crystal  case  functional  remark  ΔBE(Ni 2p3/2) vs. the substrate peak [eV]
bare NiSi(010), in the setting Pnma, whose b is the shortest axis  surface Ni atom (bonded to 6 Si, and to Ti of the adsorbate; 1.3 Å below the adsorbate-free surface's top heavy atom; one of 2 alike) beside reacted TiI4 (split into I2Ti (on Ni and Si), I (on Si) and I (on Ni)), coverage 0.89 per nm²  PBEsol ΔSCF on r2SCAN+rVV10 geometries  its lab check passed, but had no case like this; the thin slab distorts; the surface is metastable, as it has a lower form; other products may be lower  -0.50